Simulation summary

[DFT-r2SCAN] Cs2PoI6 (Fm-3m, No. 225), Bi replacing Po (BiPo), site fraction 1/4: total magnetization of the cell = 0.997 μB, maximum spin magnetic moment on a single atom = 0.072 μB